Q: What does GGA-PBEsol give for Zr6CBi (R-3) (on the lattice of Zr6CSb)?
A: The density of electronic states g(E) within roughly 0.2 eV on either side of the Fermi level is 0.779 states/eV per atom, the Voigt–Reuss–Hill shear modulus is 52.72 GPa, the E_VRH is 137.4 GPa, the single-crystal elastic constant C11 is 185.8 GPa, the single-crystal elastic constant C12 is 69.91 GPa and the single-crystal elastic constant C13 is 85.85 GPa.

Task: estimate the r²SCAN-L result for TiRu2Pt (P4/mmm).
Answer: density of electronic states g(E) within roughly 0.2 eV on either side of the Fermi level 1.016 states/eV per atom and average band velocity magnitude at EF 4.118 10⁵ m/s

Q: What does r²SCAN give for WFe3Ni4 (I4/mmm) (at 2 GPa)?
A: The density of electronic states g(E) within roughly 0.2 eV on either side of the Fermi level is 0.608 states/eV per atom, the spin polarization near EF is -17.58 % and the largest local magnetic moment (spin contribution) is 2.947 Bohr magnetons.

Q: What does LAK give for MnCo7 (Fm-3m)?
A: The density of electronic states g(E) within roughly 0.2 eV on either side of the Fermi level is 0.551 states/eV per atom, the spin polarization near EF is -57.14 % and the largest local magnetic moment (spin contribution) is 3.278 Bohr magnetons.

Task: estimate the GGA-PBEsol result for V2GaSi (P63/mmc) (lattice fixed to that of Ta2GaSi).
Answer: density of electronic states g(E) within roughly 0.2 eV on either side of the Fermi level 1.018 states/eV per atom

Task: estimate the r²SCAN result for TaRhAu (I4mm).
Answer: density of electronic states g(E) within roughly 0.2 eV on either side of the Fermi level 0.535 states/eV per atom and average band velocity magnitude at EF 3.886 10⁵ m/s

Q: What does GGA-PBEsol give for Ru2Nb2C3 (C2/m) (on the lattice of Cr2Nb2C3)?
A: The density of electronic states g(E) within roughly 0.2 eV on either side of the Fermi level is 0.510 states/eV per atom.

Task: estimate the r²SCAN+D3(BJ)-ATM result for YbPd2Pt (P4/mmm) (-1.6% biaxial strain in the (001) plane) (remark: doubtful: the average over energy may be far from the value at the Fermi level itself, and can even change the other way).
Answer: density of electronic states g(E) within roughly 0.2 eV on either side of the Fermi level 4.397 states/eV per atom

Task: estimate the HISS result for EuNi4Sb2 (R-3m).
Answer: density of electronic states g(E) within roughly 0.2 eV on either side of the Fermi level 0.275 states/eV per atom, spin polarization near EF 1.56 % and largest local magnetic moment (spin contribution) 6.986 Bohr magnetons

Task: estimate the GGA-PBEsol result for ScHfBi (I4/mmm).
Answer: density of electronic states g(E) within roughly 0.2 eV on either side of the Fermi level 0.948 states/eV per atom

Q: What does WC give for U2W (I4/mmm)?
A: The density of electronic states g(E) within roughly 0.2 eV on either side of the Fermi level is 2.283 states/eV per atom and the average band velocity magnitude at EF is 2.218 10⁵ m/s.

Q: What does rev-vdW-DF2 give for TiPt2S3Se3 (P3m1)?
A: The density of electronic states g(E) within roughly 0.2 eV on either side of the Fermi level is 0.189 states/eV per atom.